Calculated properties

## underdense amorphous InGaZnO4 of density 5.53 g/cm³, Zn atom (bonded to 4 O; 4.00 Å from the defect) at interstitial H (charge -1; as H on metal; nearest metals Zn at 1.6 Å, In at 2.0 Å, Zn at 3.2 Å, Zn at 3.3 Å and In at 3.7 Å)
HSE06 on r2SCAN geometries results
remark: such values missed their lab check; a learned potential made the glass; usually not the lowest form at this charge
⁶⁷Zn quadrupole coupling C_Q (eQV_zz/h): -10.7 MHz